| Crystal | Case | Theory | Remark | Result |
|---|---|---|---|---|
| β-Si3N4(0001) (6.0 NH2/nm², 6.0 NH/nm²) | surface N atom (bonded to 2 H and Si, and to Al of the adsorbate; donating an H bond to N; level with the adsorbate-free surface's top heavy atom) beside intact adsorbed AlHMe2, coverage 0.67 per nm² | r²SCAN ΔSCF on r²SCAN+rVV10 geometries | its lab check passed, but had no case like this | N 1s XPS peak position on a binding-energy scale zeroed at the adsorbate-free surface's vacuum level and calibrated with one measured line 402.85 eV; N 1s binding energy shift relative to the substrate peak 2.43 eV; initial-state term of ΔEB(N 1s) relative to the substrate line 1.65 eV; relaxation contribution to the N 1s chemical shift with respect to the substrate peak 0.78 eV |
| hydroxylated α-cristobalite SiO2(101) (single silanols, 4.9 OH/nm²) | N atom (in C3H10N, which has no bond to the surface; bonded to 2 H and 2 C; donating 2 H bonds to O) of reacted HNEtMe (turned into C3H10N (with H from the slab, with no bond to the surface)), coverage 0.61 per nm² | r²SCAN ΔSCF on r²SCAN+rVV10 geometries | its lab check passed, but had no case like this; other products may be lower | N 1s XPS peak position on a binding-energy scale zeroed at the adsorbate-free surface's vacuum level and calibrated with one measured line 406.84 eV |